- Hf2Mo2C3 (C2/m): r2SCAN ωp 4.16 eV, RMS Fermi velocity 4.65 ×10⁵ m/s, product of resistivity and mean free path 14.1 ×10⁻¹⁶ Ω m², ωp,min 3.21 eV, largest principal plasma frequency 4.91 eV, product of bulk resistivity and mean free path (ρ0λ) along the optimal axis 10.2 ×10⁻¹⁶ Ω m²
- Ni3PdAl4 (P4/mmm): r2SCAN real part of the dielectric function at 633 nm -0.42, optical dielectric constant (imaginary part, 633 nm) 5.4
- BaErCuS3 (Cmcm): r2SCAN mean Bader charge on barium atoms 1.49 e, mean Bader charge on erbium atoms 1.95 e, mean Bader charge on copper atoms 0.41 e, mean Bader charge on sulfur atoms -1.28 e
- Sc6FeSn2 (P-62m): r2SCAN wavelength of the reflectance dip 400 nm, reflectance at the dip minimum 38 %
- La6CrSn2S14 (P1): r2SCAN band gap pressure coefficient -7.6 meV/GPa, theoretical band gap volume deformation potential 0.44 eV, theoretical volume deformation potential of the minimum direct band gap 0.24 eV, fractional change in magnetic moment per fractional change in volume 0.06, hydrostatic bulk modulus 57.7 GPa
- Y6ZnTe5 (C2/m): r2SCAN+rVV10 mean Bader charge on yttrium atoms 1.65 e, mean Bader charge on zinc atoms -2.34 e, mean Bader charge on tellurium atoms -1.51 e
- C4H12ORe (C2/c): r2SCAN+rVV10 theoretical bandgap energy 2.14 eV
- CsTl2ZnCl5 (I4/mcm): r2SCAN+rVV10 CBM effective mass 0.66 mₑ